Simulation summary

1. a free-standing (010) film of 6 cation layers cut from polar orthorhombic (Pca21) HfO2, polar axis c, with 1 × (O replaced by 2 F) on each face per 26 Å² cell: r2SCAN+rVV10 (remark: not checked against measurements; the k-mesh can miss a band edge) IP (average of both sides) 9.04 eV, mean electron affinity of the two faces 4.13 eV, calculated band gap Eg (counting any surface states) 4.91 eV
2. isolated slab with 12 metal-atom layers built from bulk P21/c ZrO2 in the (101) orientation, clean surface: one-shot HSE06 on r2SCAN+rVV10 orbitals and geometries (remark: this method missed its lab check; the k-mesh can miss a band edge) bulk-referenced ionization potential (average of the two surfaces) 6.89 eV
3. free-standing Hf0.5Zr0.5O2 slab (parent phase: polar orthorhombic Pca21, orientation: (100), cation layers: 6), polar c axis, alternating Hf and Zr planes, 2 O adsorbed as peroxide on each surface per 26 Å² cell: HSE06 on r2SCAN+rVV10 geometries (remark: not checked against measurements; the k-mesh can miss a band edge) ionization potential of the positively poled surface 8.69 eV, ionization potential of the negatively polarized surface 8.85 eV, E_vac − E_CBM at the positive polar face 4.22 eV, EA (negative polar face) 4.38 eV, calculated band gap Eg (counting any surface states) 4.47 eV